Calculated properties

NbZr4C5 [I4/mmm], W-for-Nb substitution, on 1 of 5 sublattice sites by DFT-PBEsol => DOS within ~0.4 eV of EF 0.243 states/eV per atom